DFT results

| formula | case | functional | remark | result |
|---|---|---|---|---|
| W(110), with half a layer of O in threefold hollows (2×1) | surface W atom (bonded to 2 O and 10 W, and to Zn of the adsorbate; 1.2 Å below the adsorbate-free surface's top heavy atom) beside the adsorbed product of the step ZnEt2 → ZnEt* + Et*, coverage 0.88 per nm² | r²SCAN ΔSCF on r²SCAN+rVV10 geometries | its lab check passed, but had no case like this; the product may have lower forms | W 4f7/2 BE (vs. E_F, one-point calibration to experiment) 31.71 eV; W 4f7/2 relative binding energy (substrate line set to zero) 0.32 eV; initial-state W 4f7/2 chemical shift referenced to the substrate signal 0.41 eV; W 4f7/2 core-level shift from the substrate line (final-state part only) -0.09 eV |
| W(001)/Hf0.5Zr0.5O2/W(001) heterostructure with Hf0.5Zr0.5O2 in the orthorhombic phase | W atom (bonded to 8 W at 2.51 to 3.32 Å and 2 Hf at 3.04 to 3.53 Å; 2.0 Å from the defect's centre; in the electrode's outer plane that the polarization points towards) at an O vacancy (2.0 Å into the orthorhombic Hf0.5Zr0.5O2 from the electrode's outer plane that the polarization points towards) in a stack | r²SCAN ΔSCF | atoms' shifts narrowly missed their lab check; one small model of the interface | Fermi-level-referenced W 4f7/2 binding energy (calibrated with one measured line) 30.66 eV; W 4f CLS vs. the average BE in the defect-free electrode interior -0.30 eV |
| pristine Cu(100) | W atom (in C5O5W; bonded to 5 C, and to 4 Cu of the surface) of reacted W(CO)6 (split into C5O5W (on Cu) and CO (on Cu)), areal coverage of 0.99 per square nanometer | r²SCAN ΔSCF on r²SCAN+rVV10 geometries | its lab check passed, but had no case like this; its calibration, in a metal, may not carry over; other products may be lower; less sure for a transition metal in a compound | W 4f7/2 BE (vs. E_F, one-point calibration to experiment) 31.34 eV |
| clean TiN(100) slab | W atom (in Cl4W; bonded to 4 Cl, and to N and Ti of the surface) of reacted WCl6 (split into Cl4W (on N and Ti) and 2 × Cl (on Ti)), areal coverage of 0.86 per square nanometer | RPBE ΔSCF on r²SCAN+rVV10 geometries | its lab check passed, but had no case like this; its calibration, in a metal, may not carry over; other products may be lower; less sure for a transition metal in a compound | W 4f7/2 BE (vs. E_F, one-point calibration to experiment) 31.88 eV |
| W(110)–amorphous Al2O3–W(110) junction with O added at an areal density of 6.2 nm⁻² | W atom (bonded to 1 H at 1.76 Å and 10 W at 2.62 to 3.21 Å; bonded to the added H; in the electrode's outer plane) at H on O's site (1.5 Å into the amorphous Al2O3 from the electrode's outer plane) in a stack | r²SCAN ΔSCF | atoms' shifts narrowly missed their lab check; one small model of the interface; the stack has a lower, rebuilt form; includes a wider rearrangement of the stack; atoms move off their sites | Fermi-level-referenced W 4f7/2 binding energy (calibrated with one measured line) 30.50 eV; W 4f CLS vs. the average BE in the defect-free electrode interior -0.62 eV |
| pristine α-Al2O3(0001) | W atom (bonded to O and 4 Cl, and to O of the surface) of intact adsorbed WOCl4, areal coverage of 0.73 per square nanometer | HSE06 ΔSCF on r²SCAN+rVV10 geometries | its lab check passed, but had no case like this; partly dissociated, with a bond stretched by over 18%; its calibration, in a metal, may not carry over; at best metastable, as a reacted form is lower; a bond of the surface opens; less sure, as electrons probably drifted into a level that the hole pulls down; functionals disagree widely; less sure for a transition metal in a compound | W 4f7/2 binding energy (referenced to the vacuum level of the adsorbate-free surface, calibrated to one measured line) 41.77 eV |